DFT results

r²SCAN+SOC run on Zr2Pt2Ga (space group #15), (100) slab, slab thickness = 4.4 Å finished: D(E) averaged from about 0.2 eV below to about 0.2 eV above E_F = 0.647 states/eV per atom